Simulation summary

Crystal, Symmetry, System, Method, Remark, Result
MgZn3Se3Te, "Pmm2, orthorhombic", -, r²SCAN, -, m_e* 0.14 m₀
TiV2Si2C5, "P3m1, trigonal", cell parameters taken from TiNb2Si2C5, PET-MAD-S 1.6 (machine-learned potential), without LO-TO splitting, highest phonon wavenumber at q = 0 (without LO–TO splitting) 742 cm^-1
LiNbOsPb, "F-43m, cubic", -, r²SCAN, -, directional harmonic mean hole mass ⟨1/m_h*⟩⁻¹ 0.476 m₀
Ag2AlGaS4, "I-4, tetragonal", -, r²SCAN, -, formation enthalpy -0.79 eV per atom
IrCu8, "I4/mmm, tetragonal", +0.75% [110] uniaxial strain, PET-MAD-S 1.6 (machine-learned potential), -, energy relative to the unstrained structure 0.187 meV/atom; uniaxial stress (tension positive) 0.681 GPa
NbCoSi, "P-62m, hexagonal", -, HSE06, "doubtful: the average over energy may be far from the value at the Fermi level itself, and can even change the other way", density of states within about 0.2 eV of the Fermi energy 0.437 states/eV per atom
SrGeN2, "I-42d, tetragonal", -, r²SCAN+D3(BJ), -, calculated energy gap 3.30 eV
PbSnTeSe, P21/m, -, HSE06, -, calculated smallest direct gap 0.604 eV
CaIrCoSi2, "I-4m2, tetragonal", -, HSE06, without LO-TO splitting, highest phonon wavenumber at q = 0 (without LO–TO splitting) 428 cm^-1
ordered VSi0.75Ge0.25, "R3, rhombohedral", -, PBEsol, -, formation enthalpy -0.47 eV per atom
HfIn, "P2_1/m, monoclinic", -, MS2, -, density of states within about 0.2 eV of the Fermi energy 0.802 states/eV per atom; mean Fermi speed 4.003 10⁵ m/s
NaCu3Se2, P-3m1, -, PBEsol, -, formation enthalpy -0.28 eV per atom
NbWV2Si4, Pmm2, -, PBEsol+DMFT, -, largest long-lived d-shell local moment in the paramagnetic state 0.290 μB; largest instantaneous d-shell magnetic moment 1.907 μB; m*/m_band 1.207
ordered Mg0.8Zn0.2O, "Immm, orthorhombic", under 6 GPa pressure, r²SCAN, -, calculated smallest direct gap 4.653 eV
CaZnSi, "P4/nmm, tetragonal", -, vdW-DF3-opt1, -, average volume per atom 19.8 Å³/atom
Rb2LiIrO6, "Fm-3m, cubic", -, vdW-DF-cx, -, formation enthalpy -1.30 eV per atom
Heusler FeCo2Ge, -, -0.8% [111] uniaxial strain, MS0, -, average volume per atom 11.5 Å³/atom
YAg3Ge, "P4mm, tetragonal", -, r²SCAN, -, "density of states within about 0.2 eV of the Fermi energy 0.481 states/eV per atom; direction-averaged ω_p 4.224 eV; Drude plasma frequency for light polarized in the basal plane 4.000 eV; ħω_p,c 4.640 eV; orientationally averaged ρλ figure of merit 15.69 10⁻¹⁶ Ω m²; ab-plane ρ × λ 16.34 10⁻¹⁶ Ω m²"
Mg2SiTe4, I-42m, -, PBEsol, without LO-TO splitting, highest phonon wavenumber at q = 0 (without LO–TO splitting) 366 cm^-1
YVS4, "I4_1/amd, tetragonal", -, vdW-DF-cx, doubtful: it includes the strain energy of another functional's geometry, formation enthalpy -1.33 eV per atom
GaAlAsSb, "Pmm2, orthorhombic", under biaxial strain of -1% in the (001) plane, PBEsol, -, energy relative to the unstrained structure 1.619 meV/atom; mean in-plane normal stress in the tension-positive convention -0.975 GPa
Mg2Cd2HgTe5, "R3m, rhombohedral", -, PBEsol, -, bulk modulus K 39 GPa
CaClI, C2/m, -, rVV10, doubtful, directional harmonic mean hole mass ⟨1/m_h*⟩⁻¹ 1.034 m₀
rock salt hafnium carbide, -, +1.5% [110] uniaxial strain, HSE06, -, calculated energy gap 0.00 eV